Formula	Case	Functional	Remark	Result
amorphous SiO2 with 4.1 OH per 100 Å² of surface	dichlorobis(cyclopentadienyl)hafnium adsorbed, surface cell area 1.45 nm²	transition-state theory on optB88-vdW//r2SCAN+rVV10	not checked against measurements; one patch of a glass that a learned potential made; the reference surface relaxed to a lower form; the slab has a lower form	Arrhenius E_a for molecular desorption at 250 °C 1.46 eV; log10 of the rate coefficient for molecular desorption in s⁻¹ at 150 °C 1.0; log10 of the rate coefficient for molecular desorption in s⁻¹ at 250 °C 4.3; log10 of the rate coefficient for molecular desorption in s⁻¹ at 350 °C 6.6; log10 of the rate coefficient for molecular desorption in s⁻¹ at 450 °C 8.2
amorphous Al2O3 with 7.2 OH per nm²	Mo(CO)6 adsorbed on a full inhibitor layer of methanethiol (bound by MeSH + OH* → CH3S* + H2O; 4.5 per nm²), 1.11 nm² cell	transition-state theory on rev-vdW-DF2//r2SCAN+rVV10	not checked against measurements; one patch of a glass that a learned potential made; the slab has a lower form; with estimated vibrations	Arrhenius E_a for molecular desorption at 250 °C 0.43 eV; log10 of the rate coefficient for molecular desorption in s⁻¹ at 150 °C 11.3; log10 of the rate coefficient for molecular desorption in s⁻¹ at 250 °C 12.3; log10 of the rate coefficient for molecular desorption in s⁻¹ at 350 °C 12.9
clean W(110)	(cyclopentadienyl)tris(dimethylamido)hafnium adsorbed on a full inhibitor layer of 3-hexyne (bound by hexyne → C6H9* + ½ H2; 3.4 per nm²), surface cell area 1.48 nm²	transition-state theory on r2SCAN+rVV10	not checked against measurements; with estimated vibrations	Arrhenius E_a for molecular desorption at 250 °C 0.71 eV; lg(A/s⁻¹) for desorption of the undissociated molecule, T = 250 °C 19.1; log10 of the rate coefficient for molecular desorption in s⁻¹ at 150 °C 10.6; log10 of the rate coefficient for molecular desorption in s⁻¹ at 250 °C 12.2
amorphous Si3N4 with 4.3 NH2 and 4.3 NH per nm²	MoOF4 adsorbed on a full inhibitor layer of acetylacetone (enol) (bound by Hacac + NH2* → C5H7O2* + NH3; 3.4 per nm²), 1.16 nm² cell	transition-state theory on rev-vdW-DF2//r2SCAN+rVV10	not checked against measurements; one patch of a glass that a learned potential made; the slab has a lower form; with estimated vibrations	Arrhenius E_a for molecular desorption at 400 °C 1.02 eV; log10 of the rate coefficient for molecular desorption in s⁻¹ at 250 °C 6.1; log10 of the rate coefficient for molecular desorption in s⁻¹ at 400 °C 8.3; log10 of the rate coefficient for molecular desorption in s⁻¹ at 550 °C 9.6
clean Ru(0001)	butyltrihydroxysilane adsorbed, surface cell area 1.01 nm²	transition-state theory on optB88-vdW//r2SCAN+rVV10	not checked against measurements	Arrhenius E_a for molecular desorption at 250 °C 1.37 eV; log10 of the rate coefficient for molecular desorption in s⁻¹ at 150 °C 2.8; log10 of the rate coefficient for molecular desorption in s⁻¹ at 250 °C 5.9; log10 of the rate coefficient for molecular desorption in s⁻¹ at 350 °C 8.0; log10 of the rate coefficient for molecular desorption in s⁻¹ at 450 °C 9.5